## VTi$_4$C$_2$N$_3$ in R3m, point defect As$_{\mathrm{N}}$ (site 3 of 3), 1 out of 12
r²SCAN results
substitution energy: 4.27 eV

## SnCuBa in P6$_3$/mmc, point defect Sn$_{\mathrm{i}}^{0}$, supercell size: 24 atoms, reference: pure elements
PET-MAD-S 1.6 (machine-learned potential) results
remark: doubtful: a label or description may not fit the structure that was computed
formation energy: -0.46 eV

## HgInAsSe in R3m, Cd substituting for In, 1 in 7
r²SCAN+D3(BJ) results
substitution energy: 1.06 eV

## Ta$_3$GeSi$_5$ in C2, (001)-oriented surface, 6.6 Å slab
rev-vdW-DF2 results
work function: 4.60 eV